Computed values

Crystal; Symmetry; System; Functional; Remark; Lowest optical phonon frequency at Γ (imaginary shown as negative) [cm-1]
ordered Mg0.75Hg0.25O; #65; -; PBEsol; -; 94.90
ordered In0.75Ga0.25Se0.5S0.5; #160; at a pressure of 3 GPa; r2SCAN+D3(BJ); -; 30.12
Ba2SrRuO6; I4/m; -; PET-OMat-S (machine-learned potential); not the ground state; 26.57
SrPd; R-3m; -; HSE06; -; 66.61
Au2SbTe; #38; -; PBEsol; -; 61.62
Zn3Al; #12; +2% isotropic strain within the (010) plane; PBEsol; -; 79.37
HfNb2Mo3; #123; -; PET-OMAD-S (machine-learned potential); -; 60.19
SiSSe; Ima2; at 8 GPa; HSE06+D3; -; 117.8